{"compound": "the reaction CH3NCH2* → CH2NCH2* + H* on Mo/Si-terminated tetragonal MoSi2(110)", "method": "harmonic transition-state theory on r2SCAN+rVV10//rev-vdW-DF2", "remark": "the same calculation in rev-vdW-DF2 missed its lab check on barriers", "log10 of the forward rate coefficient in s⁻¹ at 200 °C": 3.9, "log10 of the forward rate coefficient in s⁻¹ at 300 °C": 5.5, "log10 of the forward rate coefficient in s⁻¹ at 400 °C": 6.6, "log10 of the backward rate constant in site⁻¹ s⁻¹ at 300 °C and unit coverages": 8.9, "base-10 logarithm of the reactive sticking coefficient at 300 °C": 0.0}
{"compound": "dissociation step *CCHCCO → *CCHC + *CO on the (10-15) facet of Ru", "method": "RPBE//rev-vdW-DF2", "Ea from the adsorbed reactant [eV]": 0.17}
{"compound": "pristine (010) facet of Pnma NiSi (smallest lattice constant b)", "system": "surface Ni atom (bonded to 4 Si, and to S of the adsorbate; 0.1 Å above the adsorbate-free surface's top heavy atom) beside reacted SOCl2 (split into OS (on Ni and Si) and 2 × Cl (on Si)), coverage 0.89 per nm²", "method": "r2SCAN+rVV10", "remark": "the thin slab distorts; the surface is metastable, as it has a lower form; other products may be lower", "length of the shortest nickel–silicon bond [Å]": 2.25, "largest bond length d(Ni–Si) [Å]": 2.41, "Ni–S bond length to the adsorbate [Å]": 2.39}
{"compound": "H interstitial in amorphous In-Ga-O (In:Ga = 3:1)", "method": "DD-PBE0 + transition-state theory with r2SCAN prefactors", "remark": "a learned potential made the glass; the activation energy is too high, to judge by measurements", "standard deviation among samples of the activation energy of the defect diffusivity D, charge +1, 100 to 400 °C [eV]": 0.22}
{"compound": "MgO", "space_group": "Fm-3m", "system": "in shear on (110) along [1-10], other stresses relaxed", "method": "r²SCAN", "shear modulus G at small strain [GPa]": 111}
{"compound": "amorphous Si-O-C network in which 9% of the atoms are C and none are H (model stoichiometry Si₄₂C₁₀O₆₄)", "system": "one NO molecule, at one cell's lowest site, centred 3.09 Å from the nearest atom of the undisturbed glass, closest contact N to O 2.90 Å", "method": "r2SCAN+rVV10", "remark": "not checked against measurements; the glass is a bond-switching model; the search can miss sites where the gas takes an electron or reacts", "E_sol (vs. free gas, < 0 if bound) [eV]": -0.38, "ΔZPE of dissolution [eV]": 0.02}
{"compound": "reaction Rh(C2H4)2(Cp)* → Rh(C2H4)(Cp)* + C2H4* on Al/Rh-terminated RhAl(110)", "method": "harmonic transition-state theory on RPBE//rev-vdW-DF2", "remark": "only an estimate, as no saddle converged", "log10 of the backward rate constant in site⁻¹ s⁻¹ at 300 °C and unit coverages": -2.1, "base-10 logarithm of the reactive sticking coefficient at 300 °C": -16.5}
{"compound": "monoclinic HfO₂(-111) fluorinated to 18.3 F atoms/nm²", "system": "surface Hf atom (bonded to 4 F and 4 O; 2.3 Å below the adsorbate-free surface's top heavy atom) beside intact adsorbed MeOH, coverage 0.76 per nm²", "method": "HSE06 ΔSCF on r2SCAN+rVV10 geometries", "remark": "its lab check passed, but had no case like this; the surface is metastable, as it has a lower form; a bond of the surface opens; less sure for a transition metal in a compound", "ΔEB(Hf 4f7/2) relative to the substrate line [eV]": 1.10}
{"compound": "Si(OH)₃(NH₂) + H₂O reaction yielding NH₃ + Si(OH)₄ in water", "system": "undissociated molecules at 1 mol/L in pure water, no explicit solvent", "method": "DLPNO-CCSD(T)/CBS//B3LYP-D4 plus ωB97M-V/SMD solvation", "remark": "checked against only a few measurements", "ΔG of reaction (25 °C) [kJ mol⁻¹]": -44.9}
{"compound": "substitutional La_Si in the a-SiO₂-based stack between Mo(110) electrodes, O excess 1.8 nm⁻²", "system": "8.7 Å from the electrode's outer plane at interface 1, in the amorphous SiO2, at a site bonded to 4 O, 8.9×10¹³ per cm²", "method": "r²SCAN", "remark": "one site in one model; includes a wider rearrangement of the stack; a lone defect's would differ; not checked against measurements", "formation energy at the electrode's Fermi level (against double hcp La and Si) [eV]": 0.84}
{"compound": "densified glassy SiO₂", "system": "one HF molecule, at one cell's bottleneck, in a ring of 6 Si and 6 O atoms, centred 1.8 Å from the nearest atom of the undisturbed glass, closest contact H to O 1.38 Å", "method": "PBE0-D3(BJ) on r2SCAN+rVV10 geometries", "remark": "not checked against measurements; the glass is a bond-switching model", "activation energy for permeation, from the gas phase to the top of the easiest path through the glass [eV]": 1.16, "migration barrier from the lowest-energy site to the highest saddle point on the most favorable path through the glass [eV]": 1.45}
{"compound": "initially bare Ir(111), after adsorbing 7.9 H per nm²", "system": "reaction 1/2 H2(g) → H(surface), 0.76 nm² cell", "method": "rev-vdW-DF2//r2SCAN+rVV10", "remark": "r2SCAN+rVV10 missed its lab check", "average reaction energy from zero to this coverage [eV]": -0.45, "mean energy of reaction for raising the coverage from 5.2 per nm² to this value [eV]": -0.39}
{"compound": "Al₃Sc", "space_group": "Pm-3m", "system": "vacancies created by randomly removing Al atoms, 5.8 per 100 lattice sites, or 8% of the Al sites", "method": "GGA-PBEsol", "typical spacing from one scandium atom to the closest other scandium atom [Å]": 4.04, "typical shortest Sc–Al distance for each Sc atom [Å]": 2.85, "typical spacing from one aluminum atom to the closest other aluminum atom [Å]": 2.85}
{"compound": "an isolated pair of neutral B and Cd atoms", "system": "lowest electronic state found, relative to the separate atoms", "method": "scalar-relativistic CCSD(T)", "remark": "not checked against measurements", "interaction energy at a separation of 0.4 Å [eV]": 947.6, "interaction energy at a separation of 0.45 Å [eV]": 696.4, "interaction energy at a separation of 0.5 Å [eV]": 526.4, "interaction energy at a separation of 0.6 Å [eV]": 308.3, "interaction energy at a separation of 0.7 Å [eV]": 179.0, "interaction energy at a separation of 0.8 Å [eV]": 106.4}
{"compound": "Si", "system": "divacancy (Va(Si)–Va(Si)), charge -1, spin 1/2, about Cs symmetry, nucleus: Si with 4 Si at 2.36 to 2.40 Å, 4.32 Å from the atom with the most spin, mean of 2 alike", "method": "HSE", "remark": "the ground state is unsure; may not be the lowest state of this charge; may be spin-contaminated; not the lowest state that a search found; the isotropic part lacks core polarization", "²⁹Si a_iso [MHz]": -31.4, "axial spin-dipolar term b of the ²⁹Si A-tensor (A∥ = a_iso + 2b) [MHz]": -4.30}
{"compound": "CH₃C(C)CH₃ on Al-terminated Al₃Ti(110)", "method": "rev-vdW-DF2", "q_Bader(ads) [e]": -1.55, "ΔΦ_ads at an area of 1.4 nm² per adsorbate [eV]": -0.37, "highest-frequency harmonic mode of the adsorbate [1/cm]": 3004}
{"compound": "the gas-phase reaction As(OEt)3 + NH3 → As(NH2)(OEt)2 + EtOH", "method": "transition-state theory on ωB97M-V//PBE0-D3(BJ)", "remark": "not checked against measurements; the barrier from the reactants' complex may be much higher", "log10(k_obs/s⁻¹) under pseudo-first-order conditions, 100 Pa co-reactant, 200 °C": -8.7, "log10(k_obs/s⁻¹) under pseudo-first-order conditions, 100 Pa co-reactant, 300 °C": -6.8, "log10(k_obs/s⁻¹) under pseudo-first-order conditions, 100 Pa co-reactant, 400 °C": -5.5}
{"compound": "the gas-phase dissociative ionization e⁻ + Ru(CO)4(N2) → Ru(CO)4 + N2⁺ + 2 e⁻", "method": "B2GP-PLYP-D3(BJ)//ωB97X-D3(BJ)", "remark": "not checked against measurements", "Eth (thermochemical, 0 K) [eV]": 15.93}
{"compound": "amorphous oxide of Ga and Zn in the atomic ratio 5:1", "system": "H atom (no metal; nearest O at 2.75 and 2.83 Å; H at 0.746 Å) at an O vacancy holding two H (charge +1; as H2; the missing O was bonded to 3 Ga; nearest metals Ga at 1.7 Å, Ga at 2.6 Å, Ga at 2.8 Å, Ga at 2.9 Å and Ga at 3.4 Å)", "method": "LAK on r2SCAN geometries", "remark": "a learned potential made the glass; this form is never the stable one in HSE06", "l = 0 component of the spin population in the atom's PAW augmentation sphere [electrons]": 0.001}
{"compound": "α-NbO₂", "system": "interstitial Pd (Pdᵢ)", "method": "DD-RSH-CAM", "remark": "this charge state isn't settled", "nearest-neighbor Pd-O distance (charge state +4) [Å]": 1.96, "nearest-neighbor Pd-O distance (charge state 0) [Å]": 2.00}
{"compound": "gas-phase reaction MoOF4 + Si(OSiH3)3 → MoOF3 + SiF(OSiH3)3", "system": "second reactant: a molecular model of an E′ centre, which is a threefold Si with an unpaired electron; surface modeled: silica", "method": "r2SCAN-D4//ωB97X-D3(BJ)", "remark": "not checked against measurements", "H(products) − H(reactants) at 298 K [kJ mol⁻¹]": -199.0}
{"compound": "amorphous InGaZnO4 of low density (4.75 g/cm³)", "system": "Ga atom (neighbours O at 1.86, 1.86 and 1.86 Å; H at 1.54 Å; nearest metal Zn at 3.16 Å; 1.54 Å from the defect) at an O vacancy holding two H (charge 0; as two H on metals; the missing O was bonded to 2 In, 1 Ga and 1 Zn; nearest metals Zn at 2.0 Å, Ga at 2.4 Å, In at 2.5 Å, In at 2.5 Å and Ga at 3.3 Å)", "method": "LAK on r2SCAN geometries", "remark": "such values missed their lab check; a learned potential made the glass", "⁷¹Ga QCC (C_Q) [MHz]": -19.6, "quadrupolar asymmetry": 0.61}
{"compound": "Ag adatom on suspended graphene with a V4 vacancy (a C atom plus its three nearest neighbours)", "system": "at the transition state for passing through", "method": "r2SCAN+rVV10", "out-of-plane distance from the center plane of the sheet [Å]": 1.34, "net Bader charge of Ag [e]": 0.63, "Hirshfeld spin moment of Ag [μB]": 0.00, "total magnetisation [μB]": 0, "minimum Ag–C separation [Å]": 2.23, "energy required to deform the sheet [eV]": 0.42}
{"compound": "polar orthorhombic (Pca21) Hf0.5Zr0.5O2 with Sc on 12.5% of the cation sites and compensating vacancies on 3.12% of the O sites", "system": "stress-free, one quasi-random Hf14Zr14Sc4O62 cell, single domain, axis 1 the long one and 3 along the polarization as counted from fluorite", "method": "r2SCAN+rVV10", "remark": "not checked against measurements", "C11 [GPa]": 310, "C22 [GPa]": 399, "C33 [GPa]": 406, "C23 [GPa]": 136, "C13 [GPa]": 99, "C12 [GPa]": 144}
{"compound": "amorphous oxide of Ga and Zn in the atomic ratio 1:5", "system": "O atom (bonded to 1 Ga and 2 Zn; 3.83 Å from the defect) at an O vacancy holding two H (charge +2; as one H on metal and a hydroxyl; the missing O was bonded to 2 Ga and 1 Zn; nearest metals Ga at 1.4 Å, Zn at 1.9 Å, Ga at 2.3 Å, Zn at 3.6 Å and Zn at 3.6 Å)", "method": "HSE06 on r2SCAN geometries", "remark": "such values missed their lab check; a learned potential made the glass; includes a lasting rearrangement of the glass", "¹⁷O quadrupolar coupling constant C_Q [MHz]": 5.27}
{"compound": "reactant complex of the gas-phase protolysis Rh(cod)Cp + HCl → Rh(cod)Cl + CpH", "system": "singlet; cod: 1,5-cyclooctadiene", "method": "ωB97X-D3(BJ)", "Rh–C distance (bond broken in the reaction) [Å]": 2.20, "Mayer bond index of the Rh-C bond that the reaction cleaves": 1.87, "H–Cl distance (bond broken in the reaction) [Å]": 1.30, "Mayer bond index of the H-Cl bond that the reaction cleaves": 0.89, "r_Rh–Cl (bond formed during the reaction) [Å]": 3.83, "rhodium-chlorine bond order from Mayer analysis for the bond that the reaction forms": 0.04}
{"compound": "intermediate in the aqueous oxidation of the Ge-Si bond of GeH(SiH3)(OH)-SiH3 (a cluster model of SiGe) by HO2⁻", "system": "3 further explicit waters, etchant at 1 mol/L, multistep oxidation; at this point: with the bond whole", "method": "ωB97M-V/SMD//B3LYP-D4", "Ge-Si WBO (bond to leaving group)": 0.92, "intrinsic atomic orbital (IAO) charge on the Ge center [e]": 0.42, "leaving Si atom charge (IAO) [e]": 0.55}
{"compound": "non-crystalline In–Ga–Zn oxide with [In]:[Ga]:[Zn] = 1:4:1", "system": "In atom (bonded to 5 O at 2.05 to 2.46 Å), defect-free, quenched sample 1", "method": "r2SCAN with semicore states", "remark": "such values missed their lab check, which had only other elements; a learned potential made the glass", "¹¹⁵In quadrupole coupling C_Q (eQV_zz/h) [MHz]": 197}
{"compound": "H₃PO₄-induced splitting of Ti(OH)₃-OTi(OH)₃ (TiO₂ model cluster) at its Ti–O bond under aqueous conditions", "system": "3 further explicit waters, etchant at 1 mol/L, an alternative to the lowest path found, a path on which the metal first binds the new group", "method": "ωB97M-V/SMD//B3LYP-D4", "remark": "this method missed its lab check; the metal has fewer neighbors than in many solids, so may react far more easily than its film; the metal may hold too few waters; ωB97M-V's barriers on metals are below measured ones; forms with a further bridge, which can be much lower, were left out", "Gibbs energy of activation at 25 °C taken as the largest increase from the reactants or any preceding minimum [kJ mol⁻¹]": 52.3}
{"compound": "H interstitial near the amorphous HfO₂/amorphous SiO₂ interface", "system": "3.8 Å into the amorphous HfO2 from interface 1, bonded to 1 O at charge +1, bonded to 3 Hf at charge -1", "method": "HSE", "remark": "one site in one model", "net spin moment of the cell at charge 0 [μB]": 1, "IAO-based partial atomic charge on H at total charge 0 [e]": 0.02, "maximum Hirshfeld spin moment on a single atom (H), charge state 0 [μB]": 0.61}
{"compound": "amorphous LaAlO3", "system": "reaction La-O + H2O → La-OH + H-O of one molecule with one La-O bond, at one 2.5 Å bond picked as typical, with the attacked La bonded to 8 O, and the leaving O to 1 Al and 3 La at angles of 92°, 98° and 104° to the bond, in the product", "method": "r2SCAN+rVV10", "remark": "a learned potential made the glass; other bonds change too; the attacked bond doesn't fully break", "r(La_attacked–O_leaving) [Å]": 2.99, "d(La–O) between the attacked atom and the O from the molecule [Å]": 2.41, "r(O_mol···H_transferred) [Å]": 3.75, "separation between the departing oxygen and the hydrogen being transferred [Å]": 0.99}
{"compound": "β-Si₃N₄ (0001) surface with NH₂ and NH densities of 6.0 and 6.0 nm⁻², respectively", "system": "reaction N-H* + SiH(NMe2)3 → N-Si(NMe2)3* + H2 (first ligand exchange), 1.50 nm² cell", "method": "RPBE//r2SCAN+rVV10", "remark": "r2SCAN+rVV10 missed its lab check on barriers; includes a rearrangement after desorption", "overall kinetic barrier for reaction and desorption (largest cumulative climb between any state and a later one) [eV]": 3.06}